First-principles data

When a neutral Te atom on Si's site in clean Si(001)-2×1, strained by +3.0% in its plane (2.51 nm² cell) is calculated with rev-vdW-DF2//r²SCAN+rVV10 (remark: r2SCAN+rVV10 missed its lab check; its electronic state is in doubt), the segregation energy from the ninth atomic layer to the third atomic layer (between the dimer rows) (negative if favourable) is -0.69 eV, the segregation energy from the ninth atomic layer to the third atomic layer (under a dimer row) (negative if favourable) is -0.66 eV, the segregation energy from the ninth atomic layer to the fourth atomic layer (between the dimer rows) (negative if favourable) is -0.60 eV and the segregation energy from the ninth atomic layer to the sixth atomic layer (negative if favourable) is -0.33 eV.